crystal  space group  case  experimental value  theory  remark  computed band gap [eV]
Mg2Al3InO8  Cm, No. 8  -  -  DD-r2SCANH+SOC  -  6.76
zinc-blende beryllium selenide  -  +1.5% biaxial strain parallel to (001)  unstrained BeSe (F-43m): band gap = 4.2 eV  HSE06 hybrid DFT  -  3.35
MgCd3Te2SSe  Pm  -  -  HSE06 hybrid DFT  -  1.84
Ag2HgSnS3Se  Cm, No. 8  uniaxial strain ε = -2% along [010]  -  BEEF-vdW  -  0.00
Ba3Ca3Se5S  Cm, No. 8  -  -  HSE06 hybrid DFT  -  2.80
Hg3Zn5S7Se  P3m1, No. 156  -  -  HSE06 hybrid DFT  -  1.32
La2FeAlO6  I4/m, No. 87  +3% (001) biaxial strain, out-of-plane dimension fixed  -  HISS  not the ground state  4.52
MgTlBiCl6  P312  +2.4% biaxial strain in the (11-20) plane, other dimensions held  -  RS-DDH  -  5.65
Ag2AuSn2  P3m1, No. 156  at a pressure of 3 GPa  -  HSE06 hybrid DFT  -  0.00
CdBeZn2S4  P3m1, No. 156  -  -  r2SCAN meta-GGA  -  2.34
BaScLiSSe2  Cmcm, No. 63  -1% biaxial strain parallel to (100)  -  evGW0@r2SCAN  -  2.77
Ag2CuSi  P4/mmm, No. 123  -  -  vdW-DF3-opt1  -  0.00